* α-cristobalite SiO2(101) with 4.9 single silanols per nm², O atom (in C6H20HfN3O3Sn; bonded to H, Sn and Hf) of the adsorbed product of the step Sn-O-H* + Hf(NMe2)4 → Sn-O-Hf(NMe2)3* + HNMe2 (earlier: SnCl4 binds at O-H and loses Cl as HCl, then H2O replaces the grafted group's Cl with OH, releasing HCl (three times)), coverage 0.61 per nm²: r2SCAN+rVV10 (remark: the product may have lower forms) O–H bond length 0.96 Å, O–Sn bond length 2.09 Å, O–Hf bond length 2.29 Å, Δz above the uppermost heavy atom of the adsorbate-free surface 2.6 Å
* hydroxylated α-Al2O3(0001) slab carrying 15.3 bridging OH groups per square nanometer of surface, surface O atom (bonded to H and 2 Al, and to Br of the adsorbate; donating 2 H bonds to O; 0.1 Å above the adsorbate-free surface's top heavy atom) beside intact adsorbed BrF3, θ = 0.73 nm⁻²: r2SCAN+rVV10 O–H bond length 0.99 Å, shortest O–Al bond length 1.89 Å, longest O-Al bond distance 2.11 Å, length of the O-Br bond to the adsorbed species 2.20 Å, minimum hydrogen–acceptor distance in hydrogen bonds donated to oxygen 2.01 Å
* hydroxylated monoclinic HfO2(001), with 7.6 bridging OH per nm², surface O atom (bonded to H and 2 Hf, and to Sn of the adsorbate; 0.1 Å above the adsorbate-free surface's top heavy atom) beside the adsorbed product of the step O-H* + Sn(NMe2)4 → O-Sn(NMe2)3* + HNMe2, coverage 0.95 per nm²: r2SCAN+rVV10 (remark: the product may have lower forms) O–H bond length 0.96 Å, shortest O–Hf bond length 2.18 Å, longest O-Hf bond distance 2.34 Å, length of the O-Sn bond to the adsorbed species 2.20 Å
* InGaZnO4 (amorphous, 6.9 surface OH per nm²), surface O atom (bonded to H and In, and to Zr of the adsorbate; donating an H bond to O; level with the adsorbate-free surface's top heavy atom) beside the adsorbed product of the step O-ZrCl3* + H2O → O-ZrCl2(OH)* + HCl (earlier: ZrCl4 binds at O-H and loses Cl as HCl), θ = 0.86 nm⁻²: r2SCAN+rVV10 (remark: one small patch, and a learned potential made the glass; the surface is metastable, as it has a lower form; the product may have lower forms) O–H bond length 1.00 Å, O–In bond length 2.20 Å, length of the O-Zr bond to the adsorbed species 2.06 Å, H-bond distance between its own H and the accepting O atom 1.60 Å
* clean Si(100)-p(2×2) with buckled dimers, O atom (bonded to H and Si, and to Si of the surface) of intact adsorbed SiMe3(OH), θ = 0.85 nm⁻²: r2SCAN+rVV10 (remark: at best metastable, as a reacted form is lower) O–H bond length 0.98 Å, O–Si bond length 1.75 Å, r(O_ads–Si_surf) 1.86 Å, Δz above the uppermost heavy atom of the adsorbate-free surface 1.2 Å